Simulation summary

Compound, Space group, Case, Theory, Remark, Ionization energy [eV], observed
Y2Si2O7 (yttrium disilicate), No. 11, (001) surface plane, r2SCAN, -, 7.5, -
Ag2 Hg1 O4 Si1(010), No. 42, -, r2SCAN, -, 6.2, -
Al1 O6 Tm3(110), No. 36, -, r2SCAN, 4f levels left out, 5.6, -
Hf3 Lu2 N6(131), No. 12, -, r2SCAN, -, 3.9, -
Na2LaSb4O12Br, R-3, (0001) surface, r2SCAN+rVV10, -, 6.7, -
LuScN2, R-3m, (10-14) surface, r2SCAN, -, 3.4, -
Ba2 Ca3 N6 Si2(11-2), No. 12, -, r2SCAN, -, 2.0, -
GaN, R-3, (11-20) surface, r2SCAN, -, 5.7, GaN (P63mc): ionisation energy = 7.5 eV (p-type; sum of electron affinity and band gap)